Calculated properties

| Crystal | Space group | Theory | Result |
|---|---|---|---|
| orthorhombic WMoGe2Si2 | Amm2 | PET-OMat-S (machine-learned potential) | VRH shear modulus G 137.5 GPa; VRH-averaged elastic modulus E 329.0 GPa |
| tetragonal FeCoPtNi | P4mm | PET-OMat-S (machine-learned potential) | VRH shear modulus G 93.66 GPa; VRH-averaged elastic modulus E 240.7 GPa; elastic modulus C11 362.5 GPa; elastic modulus C12 70.32 GPa; elastic modulus C13 139.7 GPa; elastic modulus C33 256.2 GPa |
| Ga5AlN3As3 | Pm | DFT-PBEsol | VRH shear modulus G 51.40 GPa; VRH-averaged elastic modulus E 132.8 GPa; highest Gamma-point phonon wavenumber of the calculated cell 552.1 cm-1; Poisson's ratio (Voigt–Reuss–Hill average) 0.292; estimated Vickers hardness (empirical correlation) 7.761 GPa; polycrystalline P-wave velocity 5.655 km/s |
| cubic BaSrLiReO6 | F-43m | DFT (LDA) | VRH shear modulus G 63.49 GPa; VRH-averaged elastic modulus E 161.3 GPa; highest Gamma-point phonon wavenumber of the calculated cell 837.6 cm-1; Poisson's ratio (Voigt–Reuss–Hill average) 0.271; polycrystalline P-wave velocity 5.356 km/s; polycrystalline shear wave velocity 3.004 km/s |
| tetragonal NbW3 | P4/mmm | MACE-MPA-0 (machine-learned potential) | VRH shear modulus G 126.9 GPa; VRH-averaged elastic modulus E 337.3 GPa; ΔE_mix vs. Im-3m Nb and Im-3m W -49.39 meV/atom; Poisson's ratio (Voigt–Reuss–Hill average) 0.329; polycrystalline P-wave velocity 5.546 km/s; polycrystalline shear wave velocity 2.798 km/s |
| Ga4Ta3NbO16 | I-42m | MACE-MPA-0 (machine-learned potential) | VRH shear modulus G 56.71 GPa; VRH-averaged elastic modulus E 153.3 GPa; highest Gamma-point phonon wavenumber of the calculated cell 901.5 cm-1; GaNbO4–GaTaO4 mixing energy (I-4m2 endmembers as reference) 0.171 meV/atom |
| orthorhombic Hf3TiC4 | Cmmm | PET-OMAD-S (machine-learned potential) | VRH shear modulus G 161.5 GPa; VRH-averaged elastic modulus E 393.8 GPa |
| monoclinic Al5InP3As3 | Cm | PET-OMat-S (machine-learned potential) | VRH shear modulus G 39.90 GPa; VRH-averaged elastic modulus E 100.8 GPa; highest Gamma-point phonon wavenumber of the calculated cell 425.3 cm-1; In2PAs–Al2PAs mixing energy (Cm endmembers as reference) 7.707 meV/atom; Poisson's ratio (Voigt–Reuss–Hill average) 0.263; estimated Vickers hardness (empirical correlation) 6.024 GPa |